Computed values

[RPBE] a single Cu adatom on one layer of pseudomorphic Ir on Ru(0001) (remark: not checked against measurements; the added element's arrangement is assumed): adatom migration barrier for hopping in the most favorable direction = 0.111 eV